second intermediate in the aqueous cleavage of the B-O bond of B(OH)F-OSi(OH)3 (a cluster model of borosilicate glass) by HF with HCl, 3 further explicit waters, etchant at 1 mol/L, its parts already together, associative path; at this point: adduct by ωB97M-V/SMD//B3LYP-D4 → B-O WBO (bond to leaving group) 0.61, q_IAO(central B) 1.04 e, partial charge on the leaving oxygen from intrinsic atomic orbital analysis -0.79 e
the second transition state in the aqueous cleavage of the B-O bond of BF2-OSi(OH)3 (a cluster model of borosilicate glass) by F⁻ with NH4⁺, 3 further explicit waters, etchant at 1 mol/L, its parts already together, associative path; at this point: B-F forms, B-O breaks and H transfer by ωB97M-V/SMD//B3LYP-D4 → B-O WBO (bond to leaving group) 0.09, q_IAO(central B) 1.12 e, partial charge on the leaving oxygen from intrinsic atomic orbital analysis -0.94 e